Formula & Space group & System & Method & Remark & Result & measured \\
\hline
trigonal HfTaNbC$_3$ & #156 & biaxially strained by +2.4% in the (11$\bar{2}$0) plane, cell otherwise fixed & hybrid DFT (HSE06) & - & theoretical E$_{gap}$ 0.00 eV & - \\
orthorhombic ScGeSe$_3$ & #36 & - & r2SCAN+rVV10 & - & longest Se bond length in the first coordination shell 3.039 Å & - \\
SrLuAgSe3 & Cmcm & - & DFT (PBEsol) & - & heat of formation -1.48 eV atom⁻¹ & - \\
rhombohedral Mg$_3$N$_2$ & #167 & under uniaxial strain of -1% in the [0001] direction & DFT (r2SCAN) & - & unit-cell parameter a 5.388 Å; unit-cell parameter c 14.11 Å; density ρ 2.835 g cm⁻³; average nearest-neighbor distance 2.084 Å; minimum first-shell distance around Mg 2.084 Å; longest Mg bond length in the first coordination shell 2.192 Å & unstrained Mg3N2 (Mn2O3 type, Ia-3): density = 2.712 g/cm³ \\
monoclinic PtSi & #12 & - & hybrid DFT (HSE06) & - & theoretical E$_{gap}$ 0.00 eV & PtSi (phase not stated): band gap = 0 eV (metallic, no gap) \\
cubic TlRbSe & #216 & - & hybrid DFT (HSE06) & - & mean atomic volume 40.1 Å3/atom & - \\
tetragonal K$_2$CdTiO$_4$ & #82 & - & DFT (PBEsol) & - & mean atomic volume 17.3 Å3/atom & - \\
RuB & I41md & - & revTPSS & - & theoretical E$_{gap}$ 0.00 eV & - \\
rhombohedral perovskite BiAlO$_3$ & - & biaxially strained by +2.4% in the (11$\bar{2}$0) plane, cell otherwise fixed & DFT (LDA) & - & theoretical E$_g$ (direct) 2.994 eV & - \\
trigonal Al$_6$PAs$_2$Sb$_3$ & #156 & - & hybrid DFT (HSE06) & - & theoretical E$_g$ (direct) 1.142 eV; reciprocal of the direction-averaged inverse hole effective mass 0.274 m_0 & - \\
tetragonal BaCuGaGe$_2$ & #119 & - & optPBE-vdW & - & mean atomic volume 22.1 Å3/atom & - \\
CrB-type TaB & - & biaxial ε$_∥$ = -0.8%, (001) plane & HSEsol & without LO-TO splitting & highest optical phonon frequency at Γ 618 1/cm & - \\
BaPtSn3 & I4mm & - & DFT (PBEsol) & - & intrinsic resistivity at 300 K 20.8 μΩ-cm & - \\
cubic V$_3$In & #223 & - & MACE-MPA-0 (machine-learned potential) & doubtful: the cell is unstable against strain in DFT & polycrystalline shear modulus in the Voigt-Reuss-Hill approximation 31.74 GPa; isotropic Young's modulus in the Voigt–Reuss–Hill (VRH) scheme 88.94 GPa; second-order elastic constant C$_{11}$ 187.4 GPa; second-order elastic constant C$_{12}$ 131.4 GPa; second-order elastic constant C$_{44}$ 34.51 GPa; Poisson's ratio (Voigt–Reuss–Hill average) 0.401 & - \\
tetragonal ordered Ge$_{0.25}$Si$_{0.75}$C & #115 & - & GFN1-xTB (tight binding) & - & theoretical E$_{gap}$ 2.06 eV & - \\
trigonal Ti$_3$VC$_2$Sn$_2$ & #156 & - & DFT (r2SCAN) & - & density of states within about 0.2 eV of the Fermi energy 0.548 states/eV per atom & - \\